Q: What does r2SCAN+rVV10 give for ordered SrSe₀.₅S₀.₅ (R3̄m)?
A: The heat of formation is -2.43 eV/atom.

Task: estimate the r2SCAN result for Bi3TeO7 (C2221).
Answer: heat of formation -1.15 eV/atom